Simulation summary

We ran r2SCAN+D4 on PrOI (space group P4/nmm) (remark: 4f moments left out) and found that its isolated-layer net areal moment density m/A is 0 μB per nm².